First-principles data

The (100) surface of Ba2As2S5 [Pca21] (ending in S (out of AsS) over As (out of AsS), S, S, Ba2S, As2S, S, Ba2S, S, S, AsS, AsS, S, S, Ba2S, S, As2S, Ba2S, S, S, AsS, AsS and S) was studied in r2SCAN+rVV10, where its filled surface states above valence top equals 0.24 eV and its tensile surface stress averaged over directions equals 0.0 N/m.
The (010) surface of Ga7AlO12 [P-1] (ending in O over Ga, O and Ga) was studied in r2SCAN, where its filled surface states above valence top equals 0.54 eV and its tensile surface stress averaged over directions equals -0.7 N/m.
Within r2SCAN, the NaAlF4(010) surface [#63] (top layer Na, then 2 F) is found to have a filled surface states above valence top of 0.20 eV and a tensile surface stress averaged over directions of 0.0 N/m.
the beta-OsP4(22-1) surface [#2] (top layer 2 P, then Os3P8) was studied in r2SCAN, where its filled surface states above valence top equals 0.22 eV, its empty surface states below conduction bottom equals 0.90 eV and its tensile surface stress averaged over directions equals 0.7 N/m.
the SrVHTeO6(001) surface [#14] (top layer O, then O and Sr) was studied in r2SCAN, where its filled surface states above valence top equals 0.10 eV and its tensile surface stress averaged over directions equals 0.6 N/m.
the ScAl3N4(010) surface [#8] (top layer ScAl3N4, then ScAl3N4) was studied in r2SCAN, where its filled surface states above valence top equals 0.30 eV, its empty surface states below conduction bottom equals 0.86 eV and its tensile surface stress averaged over directions equals 0.0 N/m.
Within r2SCAN, the Y3ScO6(111) surface [#206] (top layer 3 O, then 3 O and 3 O) is found to have a filled surface states above valence top of 0.45 eV, an empty surface states below conduction bottom of 0.18 eV and a tensile surface stress averaged over directions of 0.7 N/m.
the Sr2LaTa3O11(100) surface [#71] (top layer Sr2LaTa3O11, then Sr2LaTa3O11) was studied in r2SCAN, where its filled surface states above valence top equals 0.43 eV, its empty surface states below conduction bottom equals 0.60 eV and its tensile surface stress averaged over directions equals 1.5 N/m.
the olivine FePO4(010) surface [#62] (top layer O, then FePO2) was studied in r2SCAN+U, where its filled surface states above valence top equals 0.17 eV and its tensile surface stress averaged over directions equals -0.5 N/m.
the V2WO8(010) surface [#8] (top layer V2WO8, then V2WO8) was studied in r2SCAN, where its filled surface states above valence top equals 0.94 eV and its tensile surface stress averaged over directions equals 1.9 N/m.
the Ca2Zr7O16(0001) surface [#148] (top layer 3 O, then 3 Zr) was studied in r2SCAN, where its filled surface states above valence top equals 0.20 eV and its tensile surface stress averaged over directions equals 5.3 N/m.
the TmFeO3(121) surface [#62] (top layer O, then 2 O, O and O) was studied in r2SCAN+U (remark: 4f levels left out), where its filled surface states above valence top equals 0.57 eV and its tensile surface stress averaged over directions equals 1.4 N/m.
Within r2SCAN, the (011) surface of Y3SbO7 [Cmcm] (ending in O over 2 O) is found to have a filled surface states above valence top of 0.19 eV, an empty surface states below conduction bottom of 0.76 eV and a tensile surface stress averaged over directions of 2.4 N/m.
the Ba2Zr7O16(0001) surface [#148] (top layer 3 O, then 3 Zr) was studied in r2SCAN, where its filled surface states above valence top equals 0.94 eV and its tensile surface stress averaged over directions equals 3.8 N/m.
the SrHf(BO3)2(0001) surface [#148] (top layer a half-occupied layer of Sr, then BO3) was studied in r2SCAN, where its filled surface states above valence top equals 0.34 eV and its tensile surface stress averaged over directions equals -3.0 N/m.
the Sr2LaSbO6(010) surface [#14] (top layer O, then O and SrO) was studied in r2SCAN, where its filled surface states above valence top equals 0.36 eV, its empty surface states below conduction bottom equals 0.98 eV and its tensile surface stress averaged over directions equals 0.6 N/m.
the ScGa(BO3)2(10-14) surface [#148] (top layer O, then O and ScGaB2O2) was studied in r2SCAN, where its filled surface states above valence top equals 0.58 eV and its tensile surface stress averaged over directions equals 1.8 N/m.
the Ba2Si5N8(010) surface [#31] (top layer Si, then 2 N) was studied in r2SCAN, where its filled surface states above valence top equals 0.39 eV, its empty surface states below conduction bottom equals 1.38 eV and its tensile surface stress averaged over directions equals 2.5 N/m.
Within r2SCAN, the (10-14) surface of AgMgF3 [R-3c] (ending in F over AgMgF) is found to have a filled surface states above valence top of 0.33 eV and a tensile surface stress averaged over directions of 0.9 N/m.
the Sr5CaO6(10-1) surface [#12] (top layer Sr5CaO6, then Sr5CaO6) was studied in r2SCAN, where its filled surface states above valence top equals 0.23 eV, its empty surface states below conduction bottom equals 0.57 eV and its tensile surface stress averaged over directions equals 1.8 N/m.
the Ag2Ti2P2S11(101) surface [#62] (top layer 2 S, then AgS3) was studied in r2SCAN+rVV10, where its filled surface states above valence top equals 0.24 eV and its tensile surface stress averaged over directions equals 0.3 N/m.
Within r2SCAN, the GaNbO4(010) surface [#12] (top layer GaNbO4, then GaNbO4) is found to have a filled surface states above valence top of 0.44 eV, an empty surface states below conduction bottom of 0.18 eV and a tensile surface stress averaged over directions of 1.5 N/m.
the Sr2PbO4(101) surface [#55] (top layer O, then O) was studied in r2SCAN, where its filled surface states above valence top equals 0.17 eV and its tensile surface stress averaged over directions equals 0.1 N/m.
Within r2SCAN, the MgGa2SiN4(102) surface [#121] (top layer MgGa2SiN4, then MgGa2SiN4) is found to have a filled surface states above valence top of 0.70 eV, an empty surface states below conduction bottom of 0.44 eV and a tensile surface stress averaged over directions of -0.7 N/m.